Simulation summary

| Crystal | Symmetry | Functional | Remark | Formation enthalpy [eV atom⁻¹] |
|---|---|---|---|---|
| hexagonal RbZnP | P6$_3$/mmc | SCAN | - | -0.5 |
| rhombohedral TaIrCoAl | R3m | MS1 | doubtful: it includes the strain energy of another functional's geometry | -0.8 |
| rhombohedral Ba$_2$CoIn | R3m | GGA-PBEsol | - | 0.0 |
| MgZr4Zn | P4/mmm | GGA-PBEsol | - | -0.1 |
| rhombohedral HfSH$_2$ | R3m | RPA@r2SCAN | - | -1.0 |
| Sc3AgZn3Si2 | P-62m | BEEF-vdW | - | -0.5 |
| monoclinic Ta$_2$Nb$_4$CN$_2$ | C2 | HSE | doubtful: it includes the strain energy of another functional's geometry | -1.0 |
| hexagonal Ba$_2$AgAuAs$_2$ | P$\bar{6}$m2 | r²SCAN | - | -1.0 |